Calculated properties

When CHCHCHCHCHCH adsorbed on the Co(0001) surface is calculated with rev-vdW-DF2, the minimum bond length from adsorbed-species carbon to surface cobalt is 1.89 Å and the maximum C-C bond length within the adsorbate is 1.46 Å.